Within PBEsol+D3, ZnSb2S (R3m) (remark: without LO-TO splitting) is found to have an ω_max(Γ) of 304 cm⁻¹.
Within HSE06+D3, MgMn2O8 (magnesium manganese oxide) (P-3m1, No. 164) (remark: doubtful: it relaxed to a cell whose proportions differ from the given one's by over 8%; without LO-TO splitting) is found to have an ω_max(Γ) of 1115 cm⁻¹.
Within HSE06, Ba2AgGa (R3m) (remark: without LO-TO splitting) is found to have an ω_max(Γ) of 136 cm⁻¹.
ordered Ge0.625Si0.375 (Pm, No. 6) (+2.4% isotropic strain within the (001) plane) was studied in GFN1-xTB (tight binding) (remark: without LO-TO splitting), where its ω_max(Γ) equals 318 cm⁻¹.
BaCaBeSb2 (barium calcium beryllium antimonide) (Cmc21, No. 36) (-0.8% isotropic strain within the (100) plane) was studied in r2SCAN (remark: without LO-TO splitting), where its ω_max(Γ) equals 365 cm⁻¹.
Cu2Ge (copper germanide) (Fm-3m, No. 225) was studied in WC (remark: without LO-TO splitting), where its ω_max(Γ) equals 216 cm⁻¹.
Within PET-OMAD-S (machine-learned potential), scandium digermanide (Cmcm, No. 63) (+3.6% [001] uniaxial strain, lateral dimensions fixed) (remark: without LO-TO splitting) is found to have an ω_max(Γ) of 250 cm⁻¹.
Ag2Na3H5 (C2/m) was studied in r2SCAN (remark: without LO-TO splitting), where its ω_max(Γ) equals 1405 cm⁻¹.
Al5Bi2P3 (R3m, No. 160) was studied in PBEsol (remark: without LO-TO splitting), where its ω_max(Γ) equals 423 cm⁻¹.
Sn2S5 (tin sulfide) (C2/m, No. 12) was studied in r2SCAN (remark: without LO-TO splitting), where its ω_max(Γ) equals 456 cm⁻¹.
Within PET-MAD-S 1.6 (machine-learned potential), AgF6RbSi (P312, No. 149) (remark: without LO-TO splitting) is found to have an ω_max(Γ) of 695 cm⁻¹.
HfTiNS (P-3m1) was studied in MACE-MPA-0 (machine-learned potential) (remark: without LO-TO splitting), where its ω_max(Γ) equals 451 cm⁻¹.
the Au-Cu compound AuCu (I41/amd, No. 141) was studied in r2SCAN (remark: without LO-TO splitting), where its ω_max(Γ) equals 171 cm⁻¹.
Within MACE-MPA-0 (machine-learned potential), LuSbTe (I4/mmm, No. 139) (remark: without LO-TO splitting) is found to have an ω_max(Γ) of 112 cm⁻¹.
ordered Sn0.25Ge0.75S2 (C2/m, No. 12) was studied in rVV10 (remark: without LO-TO splitting), where its ω_max(Γ) equals 366 cm⁻¹.
Within r2SCAN+D3(BJ), HfTi2S6 (hafnium titanium sulfide) (P-31m, No. 162) (using the HfNb2S6 cell parameters) (remark: without LO-TO splitting) is found to have an ω_max(Γ) of 367 cm⁻¹.
Within rVV10, Mo3Se7TaTe (P3m1, No. 156) (at 3 GPa) (remark: without LO-TO splitting) is found to have an ω_max(Γ) of 325 cm⁻¹.
CdZn3Se2Te2 (R3m) was studied in N12 (remark: without LO-TO splitting), where its ω_max(Γ) equals 223 cm⁻¹.
V2GaC (vanadium gallium carbide) (R3m, No. 160) was studied in PBEsol (remark: without LO-TO splitting), where its ω_max(Γ) equals 722 cm⁻¹.
RbCs2As (rubidium cesium arsenide) (Fm-3m, No. 225) was studied in vdW-DF3-opt1 (remark: without LO-TO splitting), where its ω_max(Γ) equals 89 cm⁻¹.
Within PBEsol, W5MoN6 (P-6m2) (remark: without LO-TO splitting) is found to have an ω_max(Γ) of 490 cm⁻¹.
Se4TaTe2Zr2 (P3m1, No. 156) was studied in r2SCAN+D3(BJ) (remark: without LO-TO splitting), where its ω_max(Γ) equals 270 cm⁻¹.
Cd4BeS5 (cadmium beryllium sulfide) (I-4m2, No. 119) was studied in PBEsol (remark: without LO-TO splitting), where its ω_max(Γ) equals 501 cm⁻¹.
Within PBEsol, Al5N2As2Sb (R3m) (remark: without LO-TO splitting) is found to have an ω_max(Γ) of 690 cm⁻¹.
Within PBEsol, In3NaSb2Te2 (P-4m2, No. 115) (remark: without LO-TO splitting) is found to have an ω_max(Γ) of 185 cm⁻¹.
Within PBEsol, ordered ScTe0.5S0.5 (R3m, No. 160) (remark: without LO-TO splitting) is found to have an ω_max(Γ) of 349 cm⁻¹.
AsGa3NP (Imm2, No. 44) was studied in r2SCAN (remark: without LO-TO splitting), where its ω_max(Γ) equals 473 cm⁻¹.
ordered MgSe0.4Te0.6 (I-4m2, No. 119) was studied in r2SCAN+D4 (remark: without LO-TO splitting), where its ω_max(Γ) equals 306 cm⁻¹.
the Au-Pd compound Au4Pd3 (I4/mmm, No. 139) was studied in EAM (force field) (remark: without LO-TO splitting), where its ω_max(Γ) equals 175 cm⁻¹.
Within PET-OMat-S (machine-learned potential), HfZr5Rh4Cu2 (I4mm) (remark: without LO-TO splitting) is found to have an ω_max(Γ) of 205 cm⁻¹.
Within rVV10, fluorine (R-3m, No. 166) (at 4 GPa) (remark: without LO-TO splitting) is found to have an ω_max(Γ) of 891 cm⁻¹.
the Ti-Ta-Ga-Al compound TiTaGaAl (Pmmm, No. 47) was studied in PBEsol (remark: without LO-TO splitting), where its ω_max(Γ) equals 332 cm⁻¹.